With DFT-PBEsol, we obtain for Cr substituting for Mn in Mn2Fe4PdNi5 (P2/m) (1 in 4) (remark: doubtful) a substitution energy of -0.16 eV. Calculations on Ba4Ir2O9 (P-3m1) with hybrid DFT (HSE06) yield a largest spin moment on one atom of 1.174 μB. Calculations on SrIn5 (P6/mmm) with r2SCAN+rVV10 yield a density of states within about 0.2 eV of the Fermi level of 0.465 states/eV per atom. Calculations on Rb substituting for Sr (5-fold site) in Sr3Sn2O7 (Cmcm) (1 in 6) with DD-PBE0 (remark: doubtful: the moment doesn't fit the electron count, so bands are partly filled on this k-mesh) yield a calculated widest gap near the Fermi level of 3.789 eV, a calculated gap between filled and empty levels of 0.000 eV, a net spin moment of the cell of 0.750 μB and a largest spin moment on one atom of 0.118 μB. With TASK, we obtain for a (10-10) film of Pt3GeBi5 (about 11 Å thick (on the ordered crystal's own axes), with Sn for the outermost Bi) a calculated band gap of 0.00 eV. Calculations on a (001) slab of Sc5CN4 (I4/m) (4.5 Å film) with rev-vdW-DF2 (remark: doubtful: it includes the strain energy of another functional's geometry) yield a surface energy of 1.51 J/m². Calculations on a neutral Ca vacancy in CaMg2Rh (Cmcm) (32-atom cell, from the pure elements) with rev-vdW-DF2 (remark: doubtful: it includes the strain energy of another functional's geometry) yield a defect formation energy of 2.57 eV. With hybrid DFT (HSE06), we obtain for HfTi7C4N4 (R3m) an energy of formation of -1.44 eV per atom. Calculations on a neutral H interstitial in SrRhO6At (P312) (27-atom cell) with hybrid DFT (HSE06) (remark: doubtful) yield a calculated widest gap near the Fermi level of 1.254 eV. Calculations on LiCaBi (Pnma) with hybrid DFT (HSE06) yield a calculated smallest direct gap of 1.004 eV. With r2SCAN+D3(BJ)-ATM, we obtain for Nb substituting for W (site 1 of 2) in W3O8 (P2/c) (1 in 12) a density of states within about 0.4 eV of the Fermi level of 0.390 states/eV per atom. With hybrid DFT (HSE06), we obtain for Mo substituting for Nb in Zr3NbN4 (R-3m) (1 in 4) a substitution energy of 1.75 eV. With WC, we obtain for the (100) surface of Ga4AlSb5 (I-4) (19.4 Å film) an electron affinity of 3.94 eV. With hybrid DFT (HSE06), we obtain for VRh2Pt (Ama2) a density of states within about 0.2 eV of the Fermi level of 0.555 states/eV per atom. With PET-OMAD-S (machine-learned potential), we obtain for the (110) surface of MgPtAgGa (F-43m) (4.5 Å film) a surface energy of 0.83 J/m². Calculations on CsK2Cl3 (Immm) with hybrid DFT (HSE06) yield a lattice constant a of 4.622 Å, a lattice constant b of 6.675 Å, a lattice constant c of 14.01 Å, a density of 2.439 g/cm³, a mean distance to the nearest neighbour of 3.192 Å and a shortest distance between two atoms of 3.133 Å. With hybrid DFT (HSE06), we obtain for a (010) slab of CuMoO4-III (P-1) (14.5 Å film) (remark: not the ground state) an electron affinity of 5.25 eV. With DFT-PBEsol, we obtain for Pt6Ni5Si (Cmmm) a density of states within about 0.4 eV of the Fermi level of 1.317 states/eV per atom, a spin polarisation near the Fermi level of -32.00 %, a shear modulus (Hill average) of 89.43 GPa, a Young's modulus (Hill average) of 239.7 GPa, a largest spin moment on one atom of 0.666 μB and a Poisson's ratio (Hill average) of 0.340. Calculations on a neutral Nb-on-Hf antisite (site 1 of 3) in Hf3NbC2Si2 (P3m1) (32-atom cell, from the pure elements) with DFT (LDA) (remark: doubtful: it includes the strain energy of another functional's geometry) yield a defect formation energy of 0.52 eV. Calculations on Cu3Pt2Ag4 (Fmm2) with DFT (r2SCAN) yield a density of states within about 0.4 eV of the Fermi level of 0.338 states/eV per atom and an energy of mixing from Pt5Ag4 and Cu5Ag4 in the I4/mmm structure of -48.65 meV/atom. Calculations on a (100) slab of Cs2Te3 (Immm) (8.8 Å film) with TASK yield an electron affinity of 2.11 eV. With optPBE-vdW, we obtain for a neutral Ga vacancy (site 2 of 2) in NaAgGa2S4 (I-4) (32-atom cell) a net spin moment of the cell of 3 μB and a largest spin moment on one atom of 0.216 μB. Calculations on Y5As3 (P-31m) with DFT (r2SCAN) yield a density of states within about 0.4 eV of the Fermi level of 0.669 states/eV per atom. Calculations on Nb substituting for Ta in a sheet of TaTe2 (1 in 12) with hybrid DFT (HSE06) (remark: doubtful: the cells may differ in a second way, such as a distortion that only some of them made, so their differences needn't come from the stated change) yield a substitution energy of -0.92 eV.